When the loss of one H atom from adsorbed MoO(C2H5)Cl2 to the Mo(110) surface, leaving MoO(C2H4)Cl2* and H* is calculated with optB88-vdW//rev-vdW-DF2 (remark: this method puts whole depositions too far uphill), the reaction energy relative to isolated adsorbed species, without coadsorbate interactions is -0.61 eV. When the ligand transfer F* + SiCl2(CH3)2 → Cl* + SiFCl(CH3)2, which hands Cl to a top Al atom (originally bonded to 3 O and 3 F) on fluorinated α-Al2O3 (0001) surface with an F coverage of 15.3 nm⁻² (1.37 nm² slab cell) is calculated with ωB97M-V//r²SCAN+rVV10 (remark: not checked against measurements; a surface atom is also pulled from its site), the energy of reaction from the isolated reactants to the adsorbed products, without desorption is 1.34 eV. When the reaction O-Co(C5H5)* + H2O → O-Co(OH)* + CpH (co-reactant's ligand exchange; following O-H* + CoCp2 → O-Co(C5H5)* + CpH; the grafted Co is bonded to one O and one OH of the surface) on hydroxylated (101) surface of α-cristobalite SiO2, 4.9 OH nm⁻², all single silanols (in-plane supercell area 1.63 nm²) is calculated with r²SCAN+rVV10 (remark: not checked against measurements; the reference surface isn't in its lowest form; the reference surface relaxed to a lower form), the ΔE_rxn from the separated reactants to the separated products is 0.93 eV, the E(separated products, best site found) − E(separated reactants) is 0.59 eV, the energy of reaction from isolated reactants to adsorbed products, before any product desorbs is -0.13 eV and the desorption energy of the gas-phase product is 1.07 eV. When CH3C(O)2CC(CH)O(a) → CH3C(O)O(a) + CHC(C)O(a) on the ruthenium (10-15) surface is calculated with r²SCAN+rVV10//rev-vdW-DF2 (remark: not checked against measurements), the reaction energy relative to isolated adsorbed species, without coadsorbate interactions is -1.06 eV. When the reaction O-H* + MoCp2H2 → O-MoH2(C5H5)* + CpH (MoCp2H2 = bis(cyclopentadienyl)dihydridomolybdenum) on a-WO3 surface (4.1 OH nm⁻²) representing the native oxide of tungsten (in-plane cell area 1.46 nm²) is calculated with r²SCAN+rVV10 (remark: not checked against measurements; one patch of a glass that a learned potential made), the ΔE_r for forming the adsorbed products from the non-interacting reactants is -0.77 eV, the ΔE_rxn (separated reactants → separated products) is 0.59 eV and the E_des of the gaseous product is 1.36 eV. When the reaction Al(acac)(CH3)2* → Al(acac)(CH3)* + CH3* on Rh(211) (acac: acetylacetonate) is calculated with RPBE//rev-vdW-DF2 (remark: this method puts whole depositions too far uphill), the reaction energy relative to isolated adsorbed species, without coadsorbate interactions is -1.23 eV. When the etch step *Hf + *OH + HF(g) + HF(g) → *Hf-F + HF(g) + H2O(g) (HF turning OH into H2O, with a second HF as the proton's relay) on hydroxylated monoclinic HfO2(-111) with terminal OH, bridging OH and H2O densities of 2.3, 2.3 and 2.3 nm⁻², respectively (1.31 nm² slab cell) is calculated with RPBE//r²SCAN+rVV10 (remark: not checked against measurements), the ΔE_rxn (separated reactants → separated products) is -0.49 eV and the best-site net reaction energy including product desorption, relative to the separated reactants is -0.57 eV. We ran rev-vdW-DF2 on CH2OH(a) → CH2(a) + OH(a) on the iridium (111) surface (remark: not checked against measurements) and found that its reaction energy relative to isolated adsorbed species, without coadsorbate interactions is 0.11 eV. When the reaction CH3C(CH)CH2* + O* → CH3C(CH)CH* + OH* on W(110) is calculated with RPBE//rev-vdW-DF2 (remark: not checked against measurements), the reaction energy relative to isolated adsorbed species, without coadsorbate interactions is 0.76 eV. When the reaction Cl* + H* → HCl(g) (recombinative desorption) at the two atoms of one dimer (Si-Cl and Si-H) on otherwise clean Si(001)-2×1 (2.36 nm² cell) is calculated with HSE06-D3(BJ)//r²SCAN+rVV10 (remark: not checked against measurements), the energy change of reaction, final state = separated products is 2.85 eV. We ran HSE06-D3(BJ)//r²SCAN+rVV10 on the reaction Ru(CO)3(tmm·H)* + H2 → Ru(CO)2(tmm·H)(H2)* + CO on amorphous Ta2O5 with 4.7 OH per nm², carrying the product of O-H* + Ru(tmm)(CO)3 → O-Ru(CO)3(tmm·H)* (1.27 nm² cell) (remark: not checked against measurements; one patch of a glass that a learned potential made; the slab has a lower form) and found that its ΔE_r for forming the adsorbed products from the non-interacting reactants is 0.61 eV, its ΔE_rxn (separated reactants → separated products) is 0.93 eV and its E_des of the gaseous product is 0.32 eV.